Mg<sub>2</sub>V<sub>4</sub>CN (#164) was studied in DFT (PBEsol), where its formation energy equals -0.48 eV/atom. Mg<sub>2</sub>AgAu<sub>4</sub> (#139) was studied in optB86b-vdW, where its formation energy equals -0.33 eV/atom. Hg<sub>2</sub>MgTe<sub>3</sub> (#44) was studied in DFT (PBEsol), where its formation energy equals -0.36 eV/atom. Within DFT (PBEsol), Ti4Pt4Ge3Si (Pmm2) is found to have a formation energy of -0.92 eV/atom. K<sub>3</sub>HF<sub>2</sub> (#164) was studied in PET-MAD-S 1.6 (machine-learned potential), where its formation energy equals -2.08 eV/atom. NbPt2SSe5 (P3m1) was studied in MS0 (remark: doubtful: it includes the strain energy of another functional's geometry), where its formation energy equals -0.51 eV/atom. MgCd2HgSSe3 (Pm) was studied in hybrid DFT (HSE06), where its formation energy equals -0.81 eV/atom. FeIr7 (Fm-3m) was studied in SevenNet-l3i5 (machine-learned potential) (remark: not the ground state), where its formation energy equals -0.03 eV/atom. W<sub>2</sub>MoS<sub>5</sub>Te (#8) was studied in DFT-LDA (remark: doubtful: it includes the strain energy of another functional's geometry), where its formation energy equals -0.88 eV/atom. Within PET-MAD-S 1.6 (machine-learned potential), SrLaS2F (P4/nmm) is found to have a formation energy of -2.99 eV/atom. Within PET-OMAD-S (machine-learned potential), antiperovskite Mg<sub>3</sub>NAs (#221) is found to have a formation energy of -0.80 eV/atom. Within DFT (PBEsol), VNbCSn (#187) is found to have a formation energy of -0.48 eV/atom.